DFT results

BaAl₂Te₂Se₂ (Cccm) by r²SCAN (on a learned potential's structures, which DFT didn't relax again where its forces were small, with any size correction from that potential's own relaxations) → migration barrier for interstitial He along the easiest path 0.78 eV